Calculated properties

A Cr<sub>Mo</sub> center in WMoS<sub>2</sub>Te<sub>2</sub> [P-6m2] (-1.6% biaxial strain in the (0001) plane (indexed on the ordered cell), 1 in 4) was studied in r²SCAN+rVV10 (remark: doubtful), where its net spin magnetisation per cell equals 0.478 μB and its max. atomic spin moment m<sub>s</sub> equals 1.854 μB.